According to HSE06, a neutral Mo vacancy in WMoAl2 in P4mm (32-atom cell, from the pure elements) (remark: doubtful: it includes the strain energy of another functional's geometry) has a defect formation enthalpy ΔH_f of 3.42 eV.